DFT results

formula & symmetry & system & method & result \\
\hline
BaAl$_4$O$_7$ & Pmn2$_1$, orthorhombic & - & r²SCAN & length of lattice vector a 12.83 Å; lattice parameter b 5.149 Å; cell parameter along the c axis 4.900 Å \\
tin carbide & R$\bar{3}$m, rhombohedral & Li dopant on a Sn site, 1 in every 14 substituted & r²SCAN & length of lattice vector a 3.530 Å; cell parameter along the c axis 18.48 Å; average distance from the impurity site to the 3 nearest atoms 2.252 Å; ΔV/V (per-atom volumes) -0.387 % \\
GaAl6NP6 & Cm & Hg substituting for Al (site 2 of 6), 1 in 18 & r²SCAN & length of lattice vector a 16.39 Å; lattice parameter b 3.729 Å; cell parameter along the c axis 9.285 Å; average distance from the impurity site to the 4 nearest atoms 2.506 Å; ΔV/V (per-atom volumes) 0.670 % \\
TaMo$_3$Se$_6$Te$_2$ & P3m1, trigonal & Bi dopant on a Se site (site 1 of 6), 1 in every 18 substituted & r2SCAN+rVV10 & length of lattice vector a 3.415 Å; cell parameter along the c axis 26.58 Å; average distance from the impurity site to the 3 nearest atoms 2.847 Å; ΔV/V (per-atom volumes) 0.831 % \\